Simulation summary

When tetrakis(dimethylamido)hafnium adsorbed on a full inhibitor layer of ethanol (bound by EtOH + OH* → C2H5O* + H2O; 5.7 per nm²), less one molecule per cell, on OH-terminated wz-CoO(0001), 5.7 bridge-bonded OH per nm², a model for cobalt's native oxide (1.40 nm² surface unit cell) is calculated with r2SCAN+rVV10, the shortest distance from the molecule's Hf to an inhibitor's H is 3.26 Å, the height of the precursor's Hf above the undisturbed layer's top heavy atom is 3.3 Å and the net Bader charge of the adsorbed molecule is 0.01 e.
We ran transition-state theory on r2SCAN+rVV10 on tricarbonyl(trimethylenemethane)ruthenium adsorbed on a full inhibitor layer of butanethiol (bound by BuSH → C4H9S* + ½ H2; 5.9 per nm²), less one molecule per cell, on clean Cu(100) (1.01 nm² supercell, gas pressure 10 Pa) (remark: not checked against measurements; the reference layer relaxed to a lower form; with estimated vibrations) and found that its log10 of the equilibrium fractional coverage by the intact molecule, ignoring reactions (250 °C) is -10.3.
When HfCl4 adsorbed on a full inhibitor layer of aniline (bound by aniline → C6H6N* + ½ H2; 2.7 per nm²) on clean W(110) (1.48 nm² supercell, gas pressure 10 Pa) is calculated with transition-state theory on r2SCAN+rVV10 (remark: not checked against measurements; with estimated vibrations), the log10 of the equilibrium fractional coverage by the intact molecule, ignoring reactions (250 °C) is -7.4.
When the reaction O-H* + HfCl4 → O-HfCl3* + HCl at a full inhibitor layer of butanethiol (bound by BuSH + NH2* → C4H9S* + NH3; 3.8 per nm²) on aminated m-HfO2(001) with 3.8 bridging NH2/nm² and 3.8 bridging OH/nm² (1.06 nm² supercell, gas pressure 10 Pa) is calculated with transition-state theory on r2SCAN+rVV10 (remark: not checked against measurements; from a constrained structure, not a true saddle; the slab has a lower form; the top is only an upper limit; the top may be a constrained point on the way into the layer; with estimated vibrations), the log10 of the prefactor of the reaction from the adsorbed state in s⁻¹ (250 °C) is 11.8, the log10 of the rate constant of the reaction from the adsorbed state in s⁻¹ (250 °C) is 6.8 and the log10 of the reaction probability per collision (250 °C) is -7.4.
We ran ωB97M-V//r2SCAN+rVV10 on the reaction O-H* + HfCp(NMe2)3 → O-Hf(NMe2)3* + CpH (HfCp(NMe2)3 = (cyclopentadienyl)tris(dimethylamido)hafnium) on Si(100)-2×1 fully covered by H–Si–Si–OH dimers with the same orientation along the row (1.18 nm² surface unit cell) (remark: r2SCAN+rVV10 missed its lab check on barriers; a higher saddle may lie on the way; a lower path may exist) and found that its activation barrier (from the adsorbed state) is 1.21 eV and its transition-state energy (relative to the separated reactants) is 0.15 eV.
We ran transition-state theory on r2SCAN+rVV10 on bis(N,N'-diisopropylacetamidinato)manganese adsorbed on a full inhibitor layer of aniline (bound by aniline → C6H6N* + ½ H2; 4.5 per nm²), less one molecule per cell, on pristine (100) surface of TiN (1.78 nm² surface unit cell) (remark: not checked against measurements; with estimated vibrations) and found that its Arrhenius activation energy of molecular desorption (250 °C) is 0.81 eV, its log10 of the prefactor of molecular desorption in s⁻¹ (250 °C) is 20.7, its log10 of the rate constant of molecular desorption in s⁻¹ (150 °C) is 11.1 and its log10 of the rate constant of molecular desorption in s⁻¹ (250 °C) is 12.9.
We ran transition-state theory on r2SCAN+rVV10 on the reaction Hf(NEtMe)4 → C12H31HfN4* + H* (by C-H scission; Hf(NEtMe)4 = tetrakis(ethylmethylamido)hafnium) on disordered RuO2 layer on Ru(0001), with 3.8 OH per nm² (a model of ruthenium's native oxide) (1.57 nm² cell, gas at 10 Pa) (remark: this method missed its lab check on sticking probabilities; a lower, reacted state exists; a structure isn't fully relaxed; includes a change of the surface's moments; includes a rearrangement of the surface; one patch of a glass that a learned potential made; the product can fall back, so it assumes a further step that takes 1 s) and found that its log10 of the net rate per site in s⁻¹, ignoring competing reactions (150 °C) is 0.2, its log10 of the net rate per site in s⁻¹, ignoring competing reactions (250 °C) is 0.2, its log10 of the net rate per site in s⁻¹, ignoring competing reactions (350 °C) is 0.1 and its log10 of the net rate per site in s⁻¹, ignoring competing reactions (450 °C) is 0.1.
When MoCl5 adsorbed on a full inhibitor layer of octylphosphonic acid (bound by OctPO3H2 + OH* → PC8H18O3* + H2O; 4.1 per nm²) on amorphous SiO2 film surface with an areal OH density of 4.1/nm² (1.45 nm² surface unit cell) is calculated with r2SCAN+rVV10 (remark: not checked against measurements; one patch of a glass that a learned potential made; the slab has a lower form), the molecular adsorption energy (negative if bound) is -0.56 eV.